We ran r²SCAN+rVV10 on a freestanding (0001)-oriented film of wurtzite ZnO (P63mc, 6 cation layers thick) (2×2 in-plane supercell, A = 36 Å², 4 NH2⁻ added to the positive termination and an equal number of H⁺ to the negative one) (remark: not checked against measurements) and found that its mean bond length of N bound to 4 cations (at the polarization's positive face) is 1.90 Å, its mean Bader charge of N bound to 4 cations (at the polarization's positive face) is -1.48 e, its mean bond length of NH3 bound to 1 cation (at the polarization's positive face) is 2.11 Å, its mean Bader charge of NH3 bound to 1 cation (at the polarization's positive face) is 0.06 e, its mean bond length of O bound to 4 cations (at the polarization's positive face) is 1.97 Å and its mean Bader charge of O bound to 4 cations (at the polarization's positive face) is -1.27 e.

When an unsupported AlN(110) film (NaCl structure, Fm-3m, 10 cation layers) (double-sided adsorption, 2 H2O per side per (2×2) cell of 46 Å²) is calculated with r²SCAN+rVV10 (remark: not checked against measurements), the mean bond length of N bound to 4 cations (at the surface) is 1.97 Å, the mean Bader charge of N bound to 4 cations (at the surface) is -2.32 e, the mean bond length of NH2 bound to 2 cations (at the surface) is 1.96 Å, the mean Bader charge of NH2 bound to 2 cations (at the surface) is -0.81 e, the mean bond length of O bound to 4 cations (at the surface) is 1.95 Å and the mean Bader charge of O bound to 4 cations (at the surface) is -1.71 e.

We ran r²SCAN+rVV10 on an unsupported (111) nanosheet comprising 5 cationic layers of orthorhombic Pca21-HfO2 (top and bottom surfaces each with 4 NH replacing oxygen per 45 Å² cell, polar direction c) (remark: not checked against measurements) and found that its mean bond length of N bound to 4 cations (at the polarization's negative face) is 2.12 Å and its mean Bader charge of N bound to 4 cations (at the polarization's negative face) is -1.68 e.

When a free-standing (111) film of 5 cation layers cut from polar orthorhombic (Pca21) Hf0.5Zr0.5O2 (polar axis c, Hf and Zr in alternate planes, with 1 × (O replaced by N on the positive face and H⁺ added on the negative face) per 45 Å² cell) is calculated with r²SCAN+rVV10 (remark: not checked against measurements), the mean bond length of N bound to 4 cations (inside the film) is 2.13 Å and the mean Bader charge of N bound to 4 cations (inside the film) is -1.64 e.